First-principles data

With DFT (PBEsol), we obtain for La2BiTe in R-3m, No. 166 a formation energy of -1.35 eV per atom.

With v2-sregTM, we obtain for the (110) surface of HfCu2 in I4/mmm (11.5 Å film) an electronic density of states near the Fermi level (within about 0.2 eV) of 0.452 states/eV per atom.

With r2SCAN meta-GGA, we obtain for neutral antisite Se on the Te sublattice in ordered KLiSe0.5Te0.5 in P4mm, No. 99 (48-atom cell, μi = μi(pure element)) a formation energy E_f of -0.46 eV.

Calculations on PtPd3Ni4 in I4/mmm, No. 139 with DFT (PBEsol) yield an electronic density of states near the Fermi level (within about 0.4 eV) of 1.512 states/eV per atom, a spin polarization around the Fermi energy of -48.95 % and a largest local magnetic moment (spin contribution) of 0.759 μ_B.